Q: What does r2SCAN give for Ir₂Sr₂Zn [Immm, no. 71] (remark: metallic, and in good metals electrons carry most of the heat)?
A: The bulk over shear modulus is 2.40, the longitudinal sound speed is 3.72 km/s, the transverse sound speed is 1.93 km/s, the mean sound speed is 2.16 km/s, the Debye temperature is 227 K and the minimum lattice thermal conductivity is 0.52 W/(m K).

Q: What does r2SCAN give for Ir₉La₂Y [R3̄m, no. 166] (remark: metallic, and in good metals electrons carry most of the heat)?
A: The bulk over shear modulus is 3.80, the longitudinal sound speed is 4.17 km/s, the transverse sound speed is 1.84 km/s, the mean sound speed is 2.08 km/s, the Debye temperature is 235 K and the minimum lattice thermal conductivity is 0.63 W/(m K).

Task: estimate the r2SCAN+rVV10 result for Hf₂P₂Te₄Zr₃ [R3̄m, no. 166] (remark: metallic, and in good metals electrons carry most of the heat).
Answer: bulk over shear modulus 1.70, longitudinal sound speed 3.77 km/s, transverse sound speed 2.17 km/s, mean sound speed 2.41 km/s, Debye temperature 251 K and minimum lattice thermal conductivity 0.55 W/(m K)

Q: What does r2SCAN give for Ba₂O₆SbTl [Fm3̄m, no. 225]?
A: The bulk over shear modulus is 2.03, the longitudinal sound speed is 5.35 km/s, the transverse sound speed is 2.92 km/s, the mean sound speed is 3.26 km/s, the Debye temperature is 394 K and the minimum lattice thermal conductivity is 1.0 W/(m K).

Q: What does r2SCAN give for Zn3In2O6 [P21/m]?
A: The bulk over shear modulus is 3.40, the longitudinal sound speed is 5.65 km/s, the transverse sound speed is 2.60 km/s, the mean sound speed is 2.92 km/s, the Debye temperature is 375 K and the minimum lattice thermal conductivity is 1.1 W/(m K).

Task: estimate the r2SCAN result for HfSi₄Zr₅ [P4/m, no. 83] (remark: metallic, and in good metals electrons carry most of the heat).
Answer: bulk over shear modulus 1.44, longitudinal sound speed 6.36 km/s, transverse sound speed 3.82 km/s, mean sound speed 4.23 km/s, Debye temperature 475 K and minimum lattice thermal conductivity 1.1 W/(m K)

Task: estimate the r2SCAN result for Ag₂Ca₃ [P4/mbm, no. 127] (remark: metallic, and in good metals electrons carry most of the heat).
Answer: bulk over shear modulus 2.54, longitudinal sound speed 3.68 km/s, transverse sound speed 1.87 km/s, mean sound speed 2.10 km/s, Debye temperature 204 K and minimum lattice thermal conductivity 0.44 W/(m K)

Task: estimate the r2SCAN result for Au₄MgSi₃Sr₂ [P4̄m2, no. 115] (remark: metallic, and in good metals electrons carry most of the heat).
Answer: bulk over shear modulus 2.38, longitudinal sound speed 3.95 km/s, transverse sound speed 2.05 km/s, mean sound speed 2.30 km/s, Debye temperature 250 K and minimum lattice thermal conductivity 0.60 W/(m K)